| compound | symmetry | case | experiment | theory | result |
|---|---|---|---|---|---|
| rhombohedral GaLaO3 | - | (0001)-plane biaxial strain: +3.6%, cell clamped out of plane | unstrained GaLaO3 (orthorhombic perovskite, Pnma): band gap 4.4 eV | HSE12s | calculated lowest direct bandgap 4.918 eV |
| Ga5As4Sb | Imm2 | - | - | r2SCAN | electron effective mass m* 0.04 mₑ |